First-principles data

- Tl2Au2ThTe4 (thallium gold thorium telluride) (C2/m, no. 12): r2SCAN+rVV10 electron effective mass m* 0.51 m_0
- V4Ba2Te3O18 (C2/c, no. 15): r2SCAN E_form -2.26 eV per atom
- C14H2F10N2 (P2_1/c, no. 14): r2SCAN+rVV10 calculated energy gap 2.51 eV
- Gd2V2O7 (P-1): r2SCAN+U ΘCW -0.58 K
- ZrP2S7 (Fddd): r2SCAN+rVV10 m*h,∥c 1.9 m_0, effective mass of holes in the a direction 2.2 m_0, mh* (∥ b) 3.4 m_0
- TbMoB4 (terbium molybdenum boride) (Pbam, no. 55): r2SCAN B0 222 GPa
- VPd2 (Immm): r2SCAN avg. spin mag. moment per V (own + induced) 1.61 μ_B
- K3Nd2SmSe6 (potassium neodymium samarium selenide) (C2/m, no. 12): r2SCAN+rVV10 shifted to the HSE06 gap n∞ 2.29, high-frequency dielectric constant ε∞ 5.26, refractive index at a wavelength of 589 nm 2.45, long-wavelength refractive-index anisotropy 0.138, optical birefringence at 589 nm 0.193, Abbe coefficient 9.7